{"compound": "P substituting for Ir at the Σ3 (112)[1-10] symmetric tilt grain boundary in IrAl with the CsCl structure", "system": "substituting on the most open Ir site, one solute atom per 0.88 nm²", "method": "DFT (r2SCAN)", "remark": "not checked against measurements", "bulk-to-segregation-site energy difference for the solute, substitutional in bulk IrAl as reference (negative = exothermic segregation) [eV]": -0.60}
{"compound": "the gas-phase dissociation Si(CF3) → Si + CF3", "method": "ωB97M-V//ωB97X-D3(BJ)", "remark": "not checked against measurements", "BDE at 0 K [eV]": 2.93}
{"compound": "amorphous In-Ga-Zn-O (In:Ga:Zn = 1:3:6)", "system": "O atom (bonded to 1 In and 3 Zn; to 1 In and 2 Zn without the defect; 2.60 Å from the defect) at an O vacancy holding one H (charge -1; as H on metal; the missing O was bonded to 1 Ga and 2 Zn; nearest metals Ga at 1.5 Å, Zn at 1.7 Å, Zn at 1.8 Å, Zn at 2.7 Å and Ga at 3.3 Å)", "method": "HSE06 on r2SCAN geometries", "remark": "such values missed their lab check; a learned potential made the glass; metals trap two of the electrons, and in HSE06 such forms are almost never as stable as charge +1", "C_Q (e²qQ/h) of ¹⁷O [MHz]": 2.39}
{"compound": "conversion of adsorbed Ti(NH)I to adsorbed Ti(HI)N on the N/Ti-terminated TiN(100) surface", "method": "rev-vdW-DF2", "r(N···H) of the scissile bond in the transition structure [angstrom]": 2.83, "transition-state I–H distance for the bond being formed [angstrom]": 1.64, "rigid-slab imaginary frequency at the first-order saddle point, given as a positive number [cm-1]": 337, "net Bader charge of the adsorbate at the transition state [e]": -0.09, "ZPVE correction to the forward barrier height [eV]": -0.13}
{"compound": "polar orthorhombic (Pca21) ZrO2 with Sc on 6.25% of the cation sites and Ta on 6.25% of the cation sites", "system": "stress-free, one quasi-random Zr28Sc2Ta2O64 cell", "method": "DFT (LDA)", "remark": "not checked against measurements", "Hill average of the bulk modulus, KH [GPa]": 222, "Hill average of the shear modulus, μH [GPa]": 110}
{"compound": "a-Ga2O3", "system": "O atom (bonded to 3 Ga; 2.73 Å from the defect) at an O vacancy holding one H (charge -1; as H on metal; the missing O was bonded to 3 Ga; nearest metals Ga at 1.6 Å, Ga at 1.6 Å, Ga at 2.1 Å, Ga at 3.3 Å and Ga at 3.4 Å)", "method": "LAK on r2SCAN geometries", "remark": "such values missed their lab check; a learned potential made the glass; metals trap two of the electrons, and in HSE06 such forms are almost never as stable as charge +1", "C_Q (e²qQ/h) of ¹⁷O [MHz]": 5.30}
{"compound": "inward diffusion of H at the Cu(111) surface", "system": "2.0 H atoms/nm², from its most stable site on the surface to that up to 2.15 Å deep, no tunneling", "method": "r2SCAN+rVV10 + harmonic transition-state theory on rescaled rev-vdW-DF2 geometries and vibrations", "base-10 logarithm of the rate constant in s⁻¹ at 200 °C": 4.1, "base-10 logarithm of the rate constant in s⁻¹ at 300 °C": 5.7, "base-10 logarithm of the rate constant in s⁻¹ at 400 °C": 6.8}
{"compound": "amorphous In-Ga-Zn-O (In:Ga:Zn = 1:1:2)", "system": "In atom (neighbours O at 2.03, 2.14, 2.18, 2.23, 2.26 and 2.55 Å; nearest metal Ga at 2.86 Å; 4.3 Å from the defect) at an O vacancy (charge +1; the missing O was bonded to 2 Ga and 1 Zn; nearest metals Ga at 1.5 Å, Ga at 1.8 Å, Zn at 2.0 Å, In at 3.2 Å and Zn at 3.2 Å)", "method": "LAK on r2SCAN geometries", "remark": "not checked against measurements; a learned potential made the glass; the structure isn't a minimum in HSE06; the isotropic part lacks core polarization; this form is never the stable one in HSE06", "isotropic hyperfine constant A_iso of ¹¹⁵In [MHz]": 41.6, "principal ¹¹⁵In hyperfine coupling constant of least magnitude [MHz]": 40.5, "¹¹⁵In hyperfine coupling tensor principal component (intermediate in magnitude) [MHz]": 40.9, "principal ¹¹⁵In hyperfine coupling constant of greatest magnitude [MHz]": 43.6}
{"compound": "B–O bond cleavage in the borosilicate glass cluster model [B(OH)3-OSiH3]⁻ by OH⁻ in aqueous solution", "system": "3 further explicit waters, etchant at 1 mol/L, dissociative path", "method": "r2SCAN-D4/SMD//B3LYP-D4", "remark": "this method missed its lab check; continuum solvation is poor at so high a charge", "Gibbs energy change ΔG for forming the prereaction complex from the separated reactants at 25 °C [kJ mol⁻¹]": 27.2, "Gibbs energy of the first transition state relative to the separated reactants (B-O breaks, 25 °C) [kJ/mol]": 45.8, "free-energy change at 25 °C from the separated reactants to the intermediate with the bond broken and the site left vacant [kJ mol⁻¹]": 12.6, "relative free energy of TS2 at 25 °C (B-O bond formation, separated reactants taken as zero) [kJ mol⁻¹]": 45.2, "free energy of the product complex with respect to the isolated reactants at 25 °C [kJ mol⁻¹]": 1.8}
{"compound": "SiH2(NHtBu)2 adsorbed on bare cubic TaN(100), distorted", "system": "coverage 0.65 per nm², intact", "method": "rev-vdW-DF2", "remark": "the same calculation in r2SCAN+rVV10 missed its lab check; the thin slab distorts; the surface is metastable, as it has a lower form", "binding energy to the surface (negative if bound) [eV]": -2.57}
{"compound": "a-In2O3", "system": "O atom (bonded to 4 In; 3.53 Å from the defect) at interstitial H (charge -1; as a hydroxyl; nearest metals In at 2.9 Å, In at 2.9 Å, In at 2.9 Å, In at 3.0 Å and In at 3.0 Å)", "method": "DFT (r2SCAN)", "remark": "not checked against measurements; a learned potential made the glass; it may ionize in a larger cell; metals trap two of the electrons, and in HSE06 such forms are almost never as stable as charge +1; includes a lasting rearrangement of the glass; without the cell's charged background, about 0.2 eV higher per unit of positive charge; with the core hole its sign may differ", "initial-state chemical shift of the O 1s binding energy from its mean in the defect-free film [eV]": -0.17, "initial-state ΔBE(O 1s) vs. the same atom without the defect [eV]": 0.01}
{"compound": "amorphous SiOCN containing 11 atomic percent hydrogen (modeled as Si40O40N18C10H14)", "system": "reaction Si-N + H2 → Si-H + H-N of one molecule with one Si-N bond, at one 1.71 Å bond picked as typical, with the attacked Si bonded to 1 O and 3 N, and the leaving N to 3 Si at angles of 117° and 135° to the bond", "method": "r2SCAN on r2SCAN+rVV10 geometries", "remark": "not checked against measurements; the glass is a bond-switching model", "relative energy ΔE of the reactant complex (free gas + empty glass = 0) [eV]": 1.59}